Calculated properties

Ti5GaSb2 (I4/mcm, #140), neutral vacant gallium site (Va_Ga), 32-atom supercell, elemental reference states; GGA-PBEsol; ΔEf: 3.42 eV
NbRhAl2 (Cmmm, #65); PBEsol+DMFT; long-time d-shell moment in the paramagnet (maximum over sites): 0.083 μB; largest instantaneous d-shell magnetic moment: 1.713 μB; quasiparticle mass enhancement: 1.092
manganese tetraboride, (010) thin film, ≈11 Å thick, B → Al substitution at the outermost B sites; r²SCAN (remark: doubtful); electronic DOS in a window of about ±0.2 eV centered on the Fermi energy: 0.231 states/eV per atom; near-EF spin polarization: 41.35 %; maximum site-projected spin moment: 0.792 μB
W2MoS4Te2, freestanding sheet; vdW-DF3-opt2 (remark: doubtful); conduction band minimum below the vacuum level: 3.63 eV
GeSi4 (I41/amd), Al substituting for Ge, 1 in 10; SevenNet-l3i5 (machine-learned potential); substitution energy: 0.19 eV
V3Mo2Rh (P4/mmm, #123); HSE06; computed VBM–CBM gap: 0.00 eV
In7GaSe6S2 (P1, #1), neutral vacant indium site (Va_In) (site 4 of 7), 32-atom supercell, elemental reference states; SCAN+rVV10 (remark: doubtful: it includes the strain energy of another functional's geometry); ΔEf: 2.59 eV
Mo12Rh3Pb (Fm-3, #202); r²SCAN; ΔHf: 0.12 eV per atom
TlCNS (Pbcm, #57); r²SCAN; unit-cell parameter a: 6.809 Å; lattice parameter b: 6.766 Å; lattice parameter c: 7.500 Å; calculated density: 5.045 g cm⁻³; average nearest-neighbour interatomic distance: 1.761 Å; closest atom–atom distance: 1.187 Å; vs observed: density = 4.956 g/cm³ (orthorhombic)
Mg4NbRh5 (101) (P4/mmm, #123), thickness t = 12.2 Å; rev-vdW-DF2; computed VBM–CBM gap: 0.00 eV
YAg8 (I4/mmm, #139); r2SCAN-L (remark: doubtful: it includes the strain energy of another functional's geometry); ΔHf: -0.04 eV per atom
antiperovskite Fe3ZnC, gallium on the zinc site (Ga_Zn), site fraction 1/8; r²SCAN; unit-cell parameter a: 3.817 Å; mean distance between the dopant and its 12 nearest neighbours: 2.681 Å; relative change in volume per atom: -0.041 %
Ca2Mg5As3N2 (I4/mmm), neutral Mg vacancy (site 2 of 2), 24-atom cell; SG4; electronic DOS in a window of about ±0.4 eV centered on the Fermi energy: 0.645 states/eV per atom
Sc2C (P-3m1), Ir substituting for Sc, 1 in 18; r²SCAN; unit-cell parameter a: 3.304 Å; lattice parameter c: 5.599 Å; mean distance between the dopant and its 3 nearest neighbours: 2.151 Å; relative change in volume per atom: -2.203 %
Mg3Si2 (100) (P43212, #96), thickness t = 10.4 Å; MS-PBEl; electronic DOS in a window of about ±0.2 eV centered on the Fermi energy: 0.213 states/eV per atom
WNi2Co (Ama2, #40); GGA-PBEsol; calculated density: 13.14 g cm⁻³; average nearest-neighbour interatomic distance: 2.484 Å; unit-cell parameter a: 4.159 Å; lattice parameter b: 8.662 Å; lattice parameter c: 5.055 Å; average distance from Ni to its 12 nearest neighbors: 2.524 Å